{"formula": "C26H12S8", "sg": "P-1", "case": "at 1 GPa", "xc": "HSE06+D3(BJ)", "calculated band gap [eV]": 1.92}